Calculated properties

tetragonal NiAg₈ (I4/mmm) by MACE-MPA-0 (machine-learned potential) -> E_form 0.08 eV per atom
hexagonal Mg₂Sc₂O₅ (P6₃/mmc) by vdW-DF2 (remark: doubtful: it includes the strain energy of another functional's geometry) -> E_form -3.55 eV per atom
monoclinic CaLaAlS₄ (P2₁/m) by PET-MAD-S 1.6 (machine-learned potential) -> E_form -2.04 eV per atom
tetragonal lead orthogermanate (Pb₂GeO₄) (I4/mmm) by BEEF-vdW -> E_form -1.31 eV per atom
CoCuAl4O8 (F-43m) by LDA (remark: doubtful: it includes the strain energy of another functional's geometry) -> E_form -2.73 eV per atom
rhombohedral GeBi₂Te₄ (R3m), R3m order with 30% unlike pairs by r²SCAN+rVV10 -> E_form -0.19 eV per atom; vs measured: GeBi2Te4 (R-3m): formation enthalpy -149.8 kJ/mol, or -0.2218 eV/atom (298 K, EMF)
Ag4Co (Ibam) by r²SCAN -> E_form 0.27 eV per atom
cubic Cs₂RbScF₆ (Fm-3m) by BLYP -> E_form -3.66 eV per atom
orthorhombic TaW₂Pb (Ama2) by HSE06 (remark: doubtful: it includes the strain energy of another functional's geometry) -> E_form 0.54 eV per atom
orthorhombic ordered CdS₀.₅Se₀.₅ (Cccm) by r²SCAN -> E_form -0.67 eV per atom
tetragonal Ca₄SbSe₂Cl (I4/mmm) by MACE-MPA-0 (machine-learned potential) -> E_form -1.78 eV per atom
orthorhombic PtCu (Pmmn) by r²SCAN -> E_form -0.12 eV per atom
HfTaSnSe6 (Cm) by HSE06+D3(BJ) (remark: doubtful: it includes the strain energy of another functional's geometry) -> E_form -0.90 eV per atom
tetragonal YScZn₆ (P4/mmm) by r²SCAN -> E_form -0.24 eV per atom
orthorhombic NiSiS (Pca2₁) by PBEsol -> E_form -0.54 eV per atom
TaCo3 (P63/mmc) by r²SCAN -> E_form -0.07 eV per atom
monoclinic BiSb₃Te₆ (C2/m), C2/m order with 47% unlike pairs by r²SCAN (remark: doubtful: it includes the strain energy of another functional's geometry) -> E_form 0.02 eV per atom
tetragonal W₃NP (I4/mcm) by PBEsol -> E_form -0.13 eV per atom
monoclinic Hf₄TiVN₄ (Cm) by HSE06 -> E_form -1.48 eV per atom
tetragonal Lu₂Ni₈ZnAu (P-4m2) by r²SCAN -> E_form -0.39 eV per atom
Pb4ZnSe2Te3 (I4mm) by r²SCAN+rVV10 -> E_form -0.45 eV per atom
orthorhombic UIrGe₂ (Immm) by MS1 (remark: doubtful: it includes the strain energy of another functional's geometry) -> E_form -0.41 eV per atom
monoclinic ZrSn₂S₄Se₂ (Cm) by PET-MAD-S 1.6+D3(BJ) (machine-learned potential) -> E_form -0.94 eV per atom
monoclinic Sr₂Mg₂ZnIn₃Si₄ (Cm) by HSE06 -> E_form -0.13 eV per atom
monoclinic TlCuSnTe₃ (P2₁/m) by PBEsol -> E_form -0.14 eV per atom
triclinic C₁₄H₄F₆N₄ (P-1) by PET-MAD-S 1.6+D3(BJ) (machine-learned potential) -> E_form -0.49 eV per atom
orthorhombic MgCoSn₂ (Cmcm) by revTPSS (remark: doubtful: it includes the strain energy of another functional's geometry) -> E_form -0.19 eV per atom
Ag7In (Fm-3m) by PET-OMat-S (machine-learned potential) -> E_form -0.04 eV per atom
trigonal TiSn₂NbS₈ (P3m1) by HSE06+D3(BJ) -> E_form -0.97 eV per atom
trigonal ordered Mg₀.₁₂₅Zn₀.₈₇₅S₀.₅Se₀.₅ (P3m1) by r²SCAN -> E_form -0.98 eV per atom
tetragonal Rh₈Fe (I4/mmm) by SevenNet-l3i5 (machine-learned potential) -> E_form -0.01 eV per atom
tetragonal Zr₃Au₂In (P4/mmm) by LDA -> E_form -0.53 eV per atom